{"compound": "Cu5Zn4Te3O18", "space_group": "C2/c", "method": "r2SCAN", "net moment [μB/atom]": 0.00}
{"compound": "Cr2Fe3Al3", "space_group": "Immm", "method": "r2SCAN", "electrons per atom (filled shells, Cr 3d)": 5.1, "band centre from the Fermi level (filled shells, Cr 3d) [eV]": -2.64, "electrons per atom (filled shells, Fe 3d)": 7.0, "band centre from the Fermi level (filled shells, Fe 3d) [eV]": -2.12, "electrons per atom (filled shells, Al 3p)": 2.4, "band centre from the Fermi level (filled shells, Al 3p) [eV]": -3.97}
{"compound": "IrPdGe2", "space_group": "Pmn21", "method": "r2SCAN", "mean Bader basin volume (Ir) [Å³]": 19.2, "mean Bader basin volume (Pd) [Å³]": 16.3, "mean Bader basin volume (Ge) [Å³]": 13.8}
{"compound": "CoPtZnGa", "space_group": "F-43m", "method": "r2SCAN", "volume [Å³/atom]": 13.3}
{"compound": "Sr2Al3Si", "space_group": "R-3m", "method": "r2SCAN", "nearest neighbours (Al–Al) [Å]": 2.83, "nearest neighbours (Al–Si) [Å]": 2.92, "nearest neighbours (Sr–Si) [Å]": 3.32}
{"compound": "MnSb2F12", "space_group": "P-1", "method": "r2SCAN+U+rVV10", "mean electron mass [m_e]": 0.76}
{"compound": "WH (tungsten monohydride)", "space_group": "P63/mmc", "method": "r2SCAN", "states at Fermi level with spin-orbit coupling [per eV per atom]": 0.26, "cohesive energy with spin-orbit coupling [eV/atom]": 4.77}
{"compound": "Cd(SH)I", "space_group": "Pmn21", "method": "r2SCAN+rVV10", "electrons per atom (filled shells, I 5p)": 5.6, "band centre from the valence band top (filled shells, I 5p) [eV]": -1.55}